DFT results

| compound | space group | method | remark | energy of mixing from Nb2AsP and Ta2AsP in the Cm structure [meV/atom] |
|---|---|---|---|---|
| TaNbAsP | Cm | HSE06 hybrid DFT | doubtful: it includes the strain energy of another functional's geometry | -0.256 |